First-principles data

| Formula | Symmetry | Method | Remark | Formation enthalpy [eV per atom] |
|---|---|---|---|---|
| In4 S2 Se1 Te3 | #44 | DFT-r2SCAN | - | -0.32 |
| Cu2 Ge1 Se4 Zn1 | #40 | DFT-r2SCAN | - | -0.44 |
| Cs6O2ClBr | Cmmm | LAK | doubtful: it includes the strain energy of another functional's geometry | -1.55 |
| Fe1 Ni1 Pt10 | #10 | DFT-PBEsol | not the ground state | -0.01 |